Calculated properties

Calculations on C4H6ClN3Zn (P21/c) with hybrid DFT (HSE06) yield a theoretical monolayer band gap of 6.10 eV.

Calculations on a neutral indium monovacancy (V_In) in In3BiS6 (P21/m) (site 2e at 0.88 0.25 0.03, In-rich) with r2SCAN+rVV10 yield a formation energy of 4.01 eV.

With r2SCAN with HSE06 band edges, we obtain for antisite zinc on the tin sublattice (Zn_Sn) in SnZn2O4 (Cmmm) (remark: further charges may be stable) a zero-phonon line for electron capture in charge state -1 of 0.91 eV, a reorganization energy for electron capture by the q = -1 defect of 0.84 eV, a mean phonon energy Eph for capture of an electron by the -1 charge state of 42 meV, a lower limit on the Huang–Rhys factor for electron capture by a center of charge -1 of 19.7 and a classical CC-diagram barrier to nonradiative electron trapping by a defect of charge -1 of 0.00 eV.

Calculations on C on O's site in parawollastonite (CaSiO3) (P21/c) (site 4e at 0.27 0.12 0.39) with r2SCAN with HSE06 band edges yield an unpaired electron count at charge +4 of 0.00, an unpaired electron count at charge +3 of 1, an unpaired electron count at charge +2 of 0.00, an unpaired electron count at charge +1 of 1, an unpaired electron count at charge 0 of 2 and an unpaired electron count at charge -1 of 1.

With DFT (r2SCAN), we obtain for a dilute solid solution of palladium in tetragonal WSi2 (I4/mmm) (remark: it replaces W) a solution enthalpy at the solid solubility limit of 2.16 eV and a volume change ΔV of 2.5 Å³ per solute atom.

Calculations on a WN2(100) slab (Fd-3m) (terminated by half a layer of N over W, from the bulk band edges) with hybrid DFT (HSE06) yield an ionization potential of 6.54 eV.

Calculations on a tellurium monovacancy (V_Te) in ordered ZnTe0.5S0.5 (Cm) (site 2a at 0.43 0 0.79) with hybrid DFT (HSE06) (remark: further charges may be stable) yield a transition level (0/2+) above Ev of 0.99 eV and a transition level (0/2+) below Ec of 1.11 eV.

Calculations on MnTa4S8 (P63/mmc) with DFT (r2SCAN) yield a total DOS at the Fermi energy calculated with SOC of 0.33 per eV per atom and an E_coh (SOC) of 5.63 eV atom⁻¹.

With r2SCAN+rVV10 with HSE06 band edges, we obtain for fluorine substituting for sulfur (F_S) in Ga2TeS2 (I41md) a transition level (−/+) above Ev of 1.51 eV and a transition level (−/+) below Ec of 1.50 eV.

Calculations on the (110) surface of Na3SbO3 (I-43m) (ending in Na over O and Sb and, on the other side, ending in 2 Na over 2 O) with DFT (r2SCAN) yield an avg. surface energy γs of 0.48 J m-2, an energy of filled surface states above the top of the valence band of 0.15 eV, an offset of the empty surface band minimum below the bulk CBM of 0.47 eV and an average tensile surface stress (τ11 + τ22)/2 of 0.0 N/m.

With r2SCAN with HSE06 band edges, we obtain for Ge on P's site in RuP3 (P-1) (site 2i at 0.33 0.08 0.32, in the growth that favours it most) a formation energy (EF = Eg/2) of 0.57 eV.

Calculations on a SrSe2F10(100) slab (C2/c) (terminated by F over F and Se, from the bulk band edges) with r2SCAN+rVV10 yield an E_vac − E_CBM of 3.13 eV.